Calculated properties

compound; space group; theory; density of electronic states g(E) within roughly 0.4 eV on either side of the Fermi level [states/eV per atom]; spin polarisation in the vicinity of the Fermi level [%]; maximum local spin moment [μ_B]
W₃VS₇Te; P3m1, trigonal; vdW-DF-C09; 0.215; -13.09; 0.509
Ni₃Co₄Al intermetallic; P4/mmm, tetragonal; r²SCAN; 0.824; -67.94; 1.849